DFT results

Compound; Space group; Case; Method; Remark; Result
lead zirconate titanate 50/50; R3m, no. 160; interstitial Ru; r2SCAN; "the spin is unsure; a lower state may be missing; this charge state isn't settled"; "μ_Ru in the PAW sphere at defect charge state q = +5 1.95 μB; μ_Ru in the PAW sphere at defect charge state q = +4 1.45 μB; μ_Ru in the PAW sphere at defect charge state q = +1 0.59 μB"
Mo(cyclo[CCHCHCHCHCH]) adsorbed on Si-terminated hexagonal MoSi2(10-11); -; -; rev-vdW-DF2; this method missed its lab check; E_form (ref. Mo(s), CH4(g), H2(g)) 5.73 eV
Al3Li; Pm-3m, no. 221; anti-site disordering, degree of long-range order η = 0.00, 1 for perfect order, 0 for a random alloy; PBEsol; -; "typical Li–Li NN distance 2.83 Å; typical nearest-neighbor distance from Li to Al 2.80 Å; typical Al–Al NN distance 2.81 Å"
m-Hf0.5Zr0.5O2 (111) slab in vacuum (P21/c, 5 cation layers); -; 2×1 slab model, Hf and Zr on alternating atomic planes, nothing adsorbed; r²SCAN+rVV10; not checked against measurements; "⟨M–O⟩ bond length of 2-coordinated surface O atoms 2.00 Å; average Bader charge of surface O_2c -1.26 e; ⟨M–O⟩ bond length of 3-coordinated surface O atoms 2.15 Å; average Bader charge of surface O_3c -1.33 e; ⟨M–O⟩ bond length of 4-coordinated surface O atoms 2.21 Å; average Bader charge of surface O_4c -1.35 e"
adsorbate-free Mo(110); -; reaction Ti(NMe2)4 → Ti(NMe2)3* + NMe2* (dissociative adsorption), surface cell area 1.12 nm²; r²SCAN+rVV10; this method missed its lab check on barriers; "activation energy from the adsorbed state 0.49 eV; energy of the transition state above the separated reactants -3.04 eV; activation energy for the back reaction 0.10 eV; energetic span of the reaction path (largest rise from any state to a later one) 0.49 eV"
second transition state in the aqueous cleavage of the Si-N bond of Si(NH2)(OH)2-NH2 (a cluster model of silicon nitride) by acid hydrolysis with H3O⁺; -; "3 further explicit waters, etchant at 1 mol/L, associative path; at this point: H transfer"; ωB97M-V/SMD//B3LYP-D4; -; "Wiberg bond order between the central Si and the leaving N 0.43; IAO net charge q(Si) of the central atom 1.82 e; leaving N atom charge (IAO) -0.77 e"
OSiO adsorbate on the Al/Co-terminated CoAl(110) facet; -; -; optB88-vdW//rev-vdW-DF2; the same calculation in rev-vdW-DF2 missed its lab check; formation energy referenced to gas-phase H2O, SiH4 and H2 -2.58 eV
amorphous InGaZnO_x (In/Ga/Zn molar ratio 1/3/6); -; "O atom (bonded to 1 Ga and 2 Zn; 3.07 Å from the defect) at an O vacancy holding two H (charge +2; as one H on metal and a hydroxyl; the missing O was bonded to 1 Ga and 3 Zn; nearest metals Ga at 1.8 Å, Zn at 2.1 Å, Zn at 2.3 Å, Zn at 2.8 Å and Zn at 3.3 Å)"; r2SCAN; "not checked against measurements; a learned potential made the glass; the structure isn't a minimum in HSE06; without the cell's charged background, about 0.2 eV higher per unit of positive charge; with the core hole its sign may differ"; "O 1s BE shift (initial state only) vs. mean O BE of the defect-free film -0.10 eV; initial-state O 1s core-level binding energy shift relative to the same atom in the defect-free structure 0.06 eV"